Calculations on the (110) facet of cubic AlMo₂Ti in No. 216 (thickness t = 11.0 Å) with PBEsol yield a γ_surf of 2.3 J/m².

Calculations on cubic Ba₂P in No. 227 with PBEsol yield a speed of sound (longitudinal, polycrystalline) of 2.600 km s⁻¹, a transverse wave speed cT in a polycrystalline solid of 1.394 km s⁻¹ and a θD from elastic constants of 128.5 K.

With HISS, we obtain for the (100) facet of orthorhombic RbSb in No. 19 (thickness t = 10.8 Å) a calculated electronic band gap of 0.2 eV. In experiments on bulk RbSb (P212121), the band gap is 0.88 eV.

With r2SCAN, we obtain for the (100) surface of Zr2PdAl2 in P4/mbm (12.9 Å film) an average nearest-neighbor distance of 2.623 Å, a height difference between the highest and lowest nuclei in the film of 11.79 Å and a minimum interatomic distance of 2.452 Å.

Calculations on the (100) facet of tetragonal Au₂Ca₂Zn in No. 127 (thickness t = 11.0 Å) with r2SCAN (remark: doubtful) yield a density of states within about 0.2 eV of the Fermi energy of 0.453 states/eV per atom.

Calculations on the (101̄0) facet of hexagonal CdS₂SeZn₂ in No. 186 (thickness t = 3.4 Å) with r2SCAN yield a γ_surf of 0.3 J/m².

With HSE06, we obtain for orthorhombic chromium monoboride a density of states within about 0.2 eV of the Fermi energy of 0.417 states/eV per atom and a mean Fermi velocity ⟨vF⟩ of 4.889 10⁵ m/s.

Calculations on the (010) facet of orthorhombic yttrium sulfide (Y₂S₃) in No. 62 (thickness t = 5.7 Å) with LDA yield an electron affinity (EA) of 4.2 eV.

Calculations on a neutral Co vacancy defect (VCo) in tetragonal CoPd₆Zn in No. 123 (32-atom host supercell) with r²SCAN+rVV10 yield a density of states within about 0.4 eV of the Fermi energy of 0.896 states/eV per atom, a spin polarization around the Fermi energy of -21.02 %, a net magnetic moment of the simulation cell (spin only) of 11.08 μB and a largest local spin magnetic moment μ_spin of 2.310 μB.

Calculations on a neutral Ag vacancy defect (VAg) in tetragonal AgAu₅ in No. 123 (Ag-rich environment, 24 atoms per supercell) with r2SCAN yield an energy of formation of 0.9 eV.

With r2SCAN, we obtain for In3GaP2Sb2 in R3m a density of states within about 0.2 eV of the Fermi energy of 0.023 states/eV per atom.

Calculations on a substitutional Cl impurity at the O site (ClO) in rhombohedral AlB₂LuO₆ in No. 148 (1 out of 24) with r²SCAN+D3(BJ) yield a ΔE_sub of 6.8 eV.

With r2SCAN, we obtain for tetragonal Be₁₂W in No. 139 an a-axis lattice constant of 7.195 Å and a length of lattice vector c of 4.194 Å. Experimentally, it has a = 7.22, c = 4.224 Å (ThMn12 type, X-ray diffraction).

With HSE06, we obtain for a (101) surface slab of CoFe₄Si (thickness ≈ 11 Å, indices referred to the ordered cell, Os substituted for the outermost Fe) a calculated electronic band gap of 0.0 eV.

With HSE06, we obtain for monoclinic AgCu₂ in No. 12 a density of states within about 0.4 eV of the Fermi energy of 0.231 states/eV per atom.

With LDA, we obtain for tetragonal BaRh₂Zn₂ in No. 139 (remark: doubtful: it includes the strain energy of another functional's geometry) a formation energy per atom of -0.2 eV atom⁻¹.

Calculations on tetragonal Mg₂Pd₃Pt₉Sc₂ in No. 139 with r2SCAN yield a ρ_calc of 14.87 g/cm3, an average nearest-neighbor distance of 2.784 Å, an a-axis lattice constant of 5.582 Å, a length of lattice vector c of 15.87 Å, an average distance d_avg from Pd to the 12 nearest atoms of 2.794 Å and an average distance d_avg from Pt to the 12 nearest atoms of 2.796 Å.

Calculations on neutral antisite Si on the Sb sublattice (SiSb) in trigonal Sb₂SiZr₆ in No. 157 (27-atom supercell, referenced to the pure elements) with HSE06 (remark: doubtful: it includes the strain energy of another functional's geometry) yield an energy of formation of 0.2 eV.

With HLE16, we obtain for the (101̄0) facet of rhombohedral BeCs₄P₂ in No. 166 (thickness t = 5.2 Å) a VBM depth below vacuum of 1.5 eV.

With r2SCAN, we obtain for Se substituting for Te (3-fold site) in BiTeO4 in P1 (1 in 8) an a-axis lattice constant of 5.609 Å, a unit-cell edge length b of 7.021 Å, a length of lattice vector c of 9.975 Å, an average distance from the dopant site to its 3 nearest neighbors of 1.731 Å and a per-atom volume change ΔV/V0 of 0.173 %.

Calculations on a substitutional Te impurity at the Se site (TeSe) in triclinic CdPb₂S₂Se in No. 1 (1 out of 5) with PBEsol yield a calculated widest gap in the density of states around EF of 0.552 eV and a calculated ε(lowest unoccupied) − ε(highest occupied) of 0.552 eV.

Calculations on a neutral Ru-on-Cu antisite (4-fold site) in RuCu2O5 in C2/m (32-atom cell) with r2SCAN yield a density of states within about 0.4 eV of the Fermi energy of 0.597 states/eV per atom.

With r2SCAN, we obtain for Zr3GaC in Cmcm a formation energy per atom of -0.8 eV atom⁻¹.

With HSE06, we obtain for a neutral Nb vacancy defect (VNb) (site 2 of 4) in cubic InNb₁₅ in No. 221 (Nb-rich environment, 32 atoms per supercell) (remark: doubtful: it includes the strain energy of another functional's geometry) an energy of formation of 2.7 eV.